Calculated properties

ordered YTa0.5Nb0.5O4 (C2) by r²SCAN -> density 6.533 g/cc, mean NN distance 1.956 Å, unit-cell edge length a 7.027 Å, cell length b 10.97 Å, length of lattice vector c 5.073 Å, lattice angle β of the conventional cell 131.1 degrees
ordered Al0.75Ga0.25P (010) (Cm), 7.7 Å film by PBE+D3(BJ) -> IP 5.70 eV